MACE-MPA-0 (machine-learned potential) run on HfNb3Mo3Al (R3) (remark: without LO-TO splitting) finished: highest optical phonon frequency at Γ = 256 cm⁻¹
r2SCAN+rVV10 run on Ti4SnSe6Te4 (P3m1) finished: cell volume per atom = 25.4 Å³ per atom
r²SCAN run on MgY2 (I4/mmm), in the unit cell of MgLa2 finished: mean density of states in a window of roughly ±0.2 eV centred on E_F = 1.622 states/eV per atom, average v_F = 1.968 10⁵ m/s, G_VRH = 19.40 GPa, Hill-averaged Young's modulus = 46.99 GPa, C11 = 40.66 GPa, C12 = 18.93 GPa
r²SCAN run on Hf3SnSe3Te5 (P3m1), at 3 GPa finished: mean density of states in a window of roughly ±0.4 eV centred on E_F = 0.196 states/eV per atom
HSE run on Cd2Al2SiGeO8F2 (C2), -2.4% uniaxial deformation along [010] finished: longest Al–X distance (X = first-shell neighbor) = 1.885 Å, average Poisson strain = 0.885 %
SevenNet-0+D3(BJ) (machine-learned potential) run on Al3GaS4F4 (P3m1) finished: cell volume per atom = 20.0 Å³ per atom
PET-OMat-S (machine-learned potential) run on Bi2AsTe (R-3m) finished: K_0 = 54 GPa
HSE run on MnCo7 (P-6m2) (remark: doubtful: it relaxed to a cell whose proportions differ from the given one's by over 8%) finished: cell volume per atom = 12.7 Å³ per atom
GGA-PBEsol run on PtNi5Al6 (Cmmm) finished: heat of formation = -0.70 eV/atom
GGA-PBEsol run on zinc-blende MgSe (F-43m), (001) biaxial strain, ε = -1.5% finished: median photon energy hν for optical transitions = 5.929 eV, strain energy E_s = 1.693 meV atom⁻¹, avg. in-plane stress (+ = tension) = -0.654 GPa
GGA-PBEsol run on cubic double perovskite Sr2AlTaO6, -2% uniaxial deformation along [110] finished: median photon energy hν for optical transitions = 9.022 eV, strain energy E_s = 4.524 meV atom⁻¹, uniaxial tensile stress (negative in compression) = -6.021 GPa
r2SCAN+D4 run on In2B2NAs3 (Amm2), at 9 GPa finished: mean density of states in a window of roughly ±0.2 eV centred on E_F = 0.360 states/eV per atom
r²SCAN run on Pb6S5 (C2/m) finished: mean density of states in a window of roughly ±0.4 eV centred on E_F = 0.148 states/eV per atom
GGA-PBEsol run on Li2CdSiTe4 (I-42m) finished: cell volume per atom = 29.7 Å³ per atom
HSE run on MgBeZn4S6 (Cm), uniaxial ε_[100] = +2%, ε_⊥ = 0 finished: electron effective mass = 0.24 m₀
LAK run on NaAgBaFeV2O8 (P3m1) (remark: doubtful: a missing or small moment may come from starting with too little spin, or none) finished: calculated direct band gap = 1.827 eV
r2SCAN+SOC run on Ta4Si3P (R-3m) finished: mean density of states in a window of roughly ±0.2 eV centred on E_F = 0.355 states/eV per atom
HSE run on Y3Sc2SiTe5 (C2/m), (010) biaxial strain, ε = -0.8% finished: mean density of states in a window of roughly ±0.4 eV centred on E_F = 0.243 states/eV per atom, strain energy E_s = 1.599 meV atom⁻¹, avg. in-plane stress (+ = tension) = -1.138 GPa
r2SCAN+D3(BJ) run on C20H8S2 (P21/c) finished: calculated band gap = 2.04 eV
GGA-PBEsol run on Sc3CoPt2 (P4/mmm), (001) biaxial strain, ε = +1.5% finished: cell volume per atom = 16.7 Å³ per atom
r²SCAN run on Sc2PSb (P63/mmc) finished: heat of formation = -1.40 eV/atom
r2SCAN+rVV10 run on Ca8Co (Fm-3m), -0.75% uniaxial deformation along [110] finished: calculated band gap = 0.00 eV
GGA-PBEsol run on Cd2GeSe4 (Fmm2) (remark: doubtful: it relaxed to a cell whose proportions differ from the given one's by over 8%) finished: cell volume per atom = 27.5 Å³ per atom
GGA-PBEsol run on Ba2HfSe4 (I4/mmm) (remark: doubtful) finished: orientationally averaged effective hole mass (harmonic average) = 0.695 m₀